DFT results

crystal  space group  system  theory  remark  result
single Ni adatom on clean InP(110)  -  -  r2SCAN+rVV10  this method missed its lab check on metal adatoms; the adatom is metastable, as it's lower once it enters or rearranges the surface; it lies within the top layers, so is no ordinary adatom  energy of adsorption from the free atom (negative for stable adsorption) -3.685 eV
amorphous In-Ga-Zn oxide (In:Ga:Zn = 3:2:1)  -  O atom (bonded to 4 In; 2.56 Å from the defect) at an O vacancy holding one H (charge +1; as H on metal; the missing O was bonded to 4 In; nearest metals In at 2.0 Å, In at 2.2 Å, In at 2.2 Å, In at 2.3 Å and Ga at 3.3 Å)  r2SCAN meta-GGA  not checked against measurements; a learned potential made the glass; without the cell's charged background, about 0.2 eV higher per unit of positive charge; with the core hole its sign may differ  initial-state O 1s core-level shift (CLS) from the mean O binding energy in the defect-free film 0.01 eV; change in the atom's initial-state O 1s binding energy on introducing the defect 0.43 eV
amorphous In-Zn oxide (In:Zn = 2:1)  -  O atom (bonded to 3 In and 1 Zn at 2.09 to 2.20 Å), defect-free, quenched sample 3  r2SCAN meta-GGA  such values missed their lab check; a learned potential made the glass  ¹⁷O C_Q 3.36 MHz; electric field gradient asymmetry parameter 0.40
Pca2₁ HfO2 with 6.25% In on cation sites, compensated by vacancies on 1.56% of O sites  -  clamped to the polar phase's (111) plane at 0% biaxial strain, in its own lowest orientation, one quasi-random Hf30In2O63 cell  GGA-PBEsol  not checked against measurements  smallest pseudocubic lattice constant 5.028 Å; middle pseudocubic lattice parameter 5.058 Å; pseudocubic long-axis length 5.238 Å
hydroxylated monoclinic HfO2(-111), with 2.3 terminal OH and 2.3 bridging OH per nm²  -  band of the wag of CH2 bonded to C and Si (mixed with the rock of CH3 bonded to C; one mode per cell) at the reacting site after the step O-H* + Si(nPr)Cl3 → O-Si(nPr)Cl2* + HCl, 1.3 nm² cell  GGA-PBEsol  such values missed their lab check in r2SCAN+rVV10; the product may have lower forms  harm. freq. 1157 cm⁻¹
reaction RhCp(CO)2* → Rh(CO)2* + (Cp)* on Rh(211) precovered with 7.9 NH per nm²  -  1.78 nm² cell  harmonic transition-state theory on RPBE//rev-vdW-DF2  may be too fast, as any rise to the separated fragments isn't counted  log10 of the reactive uptake coefficient at 300 °C, excluding site blocking by the layer -9.5
oxidation of the Ge-Ge bond in the GeH(GeH3)(OH)-GeH3 cluster (a model for germanium) by H2O2 in the presence of F⁻ in aqueous medium  -  3 further explicit waters, etchant at 1 mol/L, its parts already together, one-step oxidation  ωB97M-V/SMD//B3LYP-D4  this method missed its lab check; ωB97M-V's barriers for Ge and SiGe are far above those from measured etch rates  free energy of activation ΔG_act (25 °C, max. rise from reactants or any prior minimum) 148.9 kJ mol⁻¹; decadic logarithm of the Eyring–Polanyi rate per bond in s⁻¹ at 25 °C with the pre-formed etchant complex at 1 mol dm⁻³ -13.3
magnesium aluminate spinel  -  Pt substitutional on Mg  DD-RSH-CAM  spin-orbit coupling matters here, and is left out; less sure for a partly filled d or f shell; the host's gap may be too wide  (2-/1-) CTL above the VBM 6.59 eV; (2-/1-) CTL below the CBM 2.65 eV
zincblende GeSi  -  Cr substitutional on Si, ordered model, neutral, 2 unpaired electrons  PBEsol (partly with r2SCAN force constants) + T-matrix  not checked against measurements; leaves out scattering by the defect's spin or reorientation; from a small supercell, whose images affect the defect strongly; the real, disordered material conducts heat much less well  lowest phonon scattering resonance frequency (sharp or broad) from phase-shift analysis 2.1 THz
free-standing Hf0.5Zr0.5O2 slab (parent phase: monoclinic P21/c, orientation: (001), cation layers: 6)  -  Hf and Zr in alternate planes, 2×1 cell, bare, doped with 2 La for Hf and 1 O vacancy per 53 Å² cell, dopants in the second cation layer at the face with the lower vacuum level before doping  LDA on r2SCAN+rVV10 geometries  the same calculation in r2SCAN+rVV10 missed its lab check; the doped film is only metastable  segregation energy relative to the film center (negative if favorable) 0.086 eV per La
amorphous In-Ga oxide (In:Ga = 1:1)  -  In atom (bonded to 5 O at 2.07 to 2.21 Å), defect-free, quenched sample 5  r2SCAN meta-GGA  such values missed their lab check, which had only other elements; a learned potential made the glass  nuclear quadrupole interaction constant C_Q(¹¹⁵In) 294 MHz; electric field gradient asymmetry parameter 0.33
dissociation step *CHCHCCCH → *C2H2 + *CHCC on the (110) facet of CoSi2 terminated by both Co and Si  -  -  optB88-vdW//rev-vdW-DF2  the same calculation in rev-vdW-DF2 missed its lab check; the surface itself rearranges  Ea from the adsorbed reactant 1.66 eV
hydroxylated wurtzite ZnO(0001), with 5.6 bridging OH per nm²  -  surface Zn atom (bonded to 5 O; 1.2 Å below the adsorbate-free surface's top heavy atom; one of 2 alike) beside intact adsorbed iPrOH, coverage 0.92 per nm²  r2SCAN+rVV10  the slab has an unscreened polarization field; at best metastable, as a reacted form is lower; a bond of the surface opens  minimum Zn–O bond length 1.98 Å; length of the longest zinc–oxygen bond 2.18 Å
In4 supported on trimethylsilylated α-cristobalite SiO2(101) with OSiMe3 and OH surface densities of 2.4 and 2.4 nm⁻², respectively  -  lowest form found, unreacted with the surface  HSE06+D3(BJ)//r2SCAN+rVV10  the same calculation in r2SCAN+rVV10 missed its lab check; an atom lies within the surface; may include a change of the surface itself; includes the cost of raising sunken adatoms to the surface  Eb = [n E_adatom/slab − E_cluster/slab − (n − 1) E_slab]/n 0.64 eV
near-interface V_As–H defect at Al2O3 on the cation-terminated In0.5Ga0.5As(001) surface  -  2.0 Å into the In0.5Ga0.5As from interface 1, the upper cation-terminated (001) face of In0.5Ga0.5As against Al2O3  r2SCAN meta-GGA  one site in one model; includes a wider rearrangement of the stack; not checked against measurements  hydrogen binding energy relative to the interstitial 7.3 Å inside In0.5Ga0.5As, with the Fermi level at the valence band maximum of In0.5Ga0.5As (positive if bound) 0.71 eV; Eb (positive = bound) vs. H_i at 7.3 Å depth in In0.5Ga0.5As, EF = (EV + EC)/2 of In0.5Ga0.5As 0.91 eV; hydrogen binding energy (> 0 if bound) relative to the interstitial 7.3 Å within In0.5Ga0.5As, EF at the CBM of In0.5Ga0.5As 1.10 eV
gaseous MoO2(OH)Cl  -  -  ωB97X-D3(BJ)  -  permanent electric dipole moment (μ) 2.73 D
beta-gallium oxide  No. 12  Si substitutional on Ga adjacent to a Zn substitutional on Ga, charge +1, spin 1/2, on the Ga site with 4 O at a mean 1.84 Å and the Ga site with 4 O at a mean 1.84 Å, about C1 symmetry, nucleus: Si with 4 O at 1.63 to 1.66 Å, part of the defect, 4.72 Å from the atom with the most spin  r2SCAN on HSE06 geometries  the isotropic part lacks core polarization  Fermi-contact hyperfine coupling a for silicon-29 0.22 MHz; ²⁹Si anisotropic hyperfine parameter b (with A∥ = a + 2b) -0.12 MHz
single F atom inserted into amorphous Ta75Si25  -  mean over cells, no tunneling  PBEsol + harmonic transition-state theory on rescaled r2SCAN geometries and vibrations  not checked against measurements; a most stable site has a host atom moved to another place, and a lower one may have been missed; for H in metallic glasses such barriers are mostly above the measured ones; a learned potential made the glass; may be off by several orders of magnitude  decadic logarithm of the 25 °C diffusion constant in m²/s -32.5; decadic logarithm of the 100 °C diffusion constant in m²/s -27.3; decadic logarithm of the 400 °C diffusion constant in m²/s -18.1
amorphous Ga-Zn-O with Ga:Zn = 1:1  -  Zn atom (bonded to 4 O; 3.78 Å from the defect) at interstitial H (charge +1; as a hydroxyl; nearest metals Ga at 2.4 Å, Zn at 2.5 Å, Ga at 2.6 Å, Zn at 3.1 Å and Zn at 3.1 Å)  r2SCAN meta-GGA  not checked against measurements; a learned potential made the glass; includes a lasting rearrangement of the glass; without the cell's charged background, about 0.2 eV higher per unit of positive charge; with the core hole its sign may differ  initial-state Zn 1s core-level shift (CLS) from the mean Zn binding energy in the defect-free film -0.41 eV; change in the atom's initial-state Zn 1s binding energy on introducing the defect -0.01 eV
V_C near the interface of Al2O3 on the 4H polytype of SiC, (0001) face  -  4.0 Å into the 4H-SiC from interface 1, the Si face, (0001), of 4H-SiC against Al2O3, at a site bonded to 4 Si  HSE06 hybrid DFT  one site in one model  net spin polarization N↑ − N↓ in charge state +1 1 μ_B; d_min(Si–Si) across the vacancy, q = +1 2.97 Å; Hirshfeld spin population of the most spin-polarized atom, Si, charge state +1 0.20 μ_B
SiH3SiHSiH3 on Si-terminated NbSi2(10-12) with 16.3 F atoms per nm² preadsorbed  -  1.53 nm² cell  rev-vdW-DF2  the surface itself rearranges; the layer rearranges into a lower form than its reference; the layer has a lower arrangement that the search missed; may include a further rebuilding of the surface  shortest bond from adsorbate Si to surface Si 2.37 Å; longest Si-H bond length in the adsorbate 1.50 Å; longest Si-Si bond length in the adsorbate 2.36 Å
bare hexagonal La2O3(0001) surface  -  surface O atom (bonded to 3 La, and to Ru of the adsorbate; 0.1 Å above the adsorbate-free surface's top heavy atom) beside intact adsorbed RuO4, coverage 0.83 per nm²  HSE06 ΔSCF on r2SCAN+rVV10 geometries  its lab check passed, but had no case like this; a little less sure, as it converged slowly  EB(O 1s) (adsorbate-free surface E_vac = 0, calibrated to one experimental line) 533.57 eV
single Ag adatom on 1L-WS2  -  -  r2SCAN+rVV10  -  shortest adatom–S bond length at the saddle point of the hop with the lowest activation energy 2.70 Å; saddle-point height over the outermost atom of the clean surface, lowest-energy hopping path 2.17 Å; q_Bader at the saddle point of the easiest hop 0.18 e; abs(ms) of the adatom from Hirshfeld partitioning, saddle point of the lowest-barrier hop 0.57 μ_B
cubic Sc2O3  Ia-3  Zn on Sc's site next to a vacancy of Sc, in the lowest form on its migration path  GGA-PBEsol  the pair may not be bound; a rival form or path lies close; not checked against measurements  lowest diagonal component of the elastic dipole tensor in its principal axes, for charge state -4 and a Fermi level at the valence band edge (positive if it swells the crystal) 10.4 eV; P2 (principal elastic dipole components ordered P1 ≤ P2 ≤ P3, positive = expansive), q = -4, EF = E_VBM 11.5 eV; largest principal value of the elastic dipole tensor in charge state -4 with the Fermi level at the VBM (positive for lattice expansion) 17.8 eV